## GdZnSn2 in P4/nmm
DFT (r2SCAN) results
maximum magnetic moment on an individual atom: 7.14 Bohr magnetons
net magnetization: 0.00 T
Fermi-level spin polarization magnitude: 0.0 %
energy of the lowest non-ferromagnetic order relative to the ferromagnetic state: -9 meV per magnetic atom

## olivine LiCoPO<sub>4</sub>
r2SCAN+U results
E<sub>form</sub>: -2.28 eV/atom

## LiAc<sub>2</sub>BiO<sub>6</sub> in P2<sub>1</sub>/c
DFT (r2SCAN) results
total magnetic moment per atom: 0.00 μB/atom

## NbWNi<sub>2</sub>B<sub>2</sub> in Pmc2<sub>1</sub>
DFT (PBE) results
volume: 10.7 Å3/atom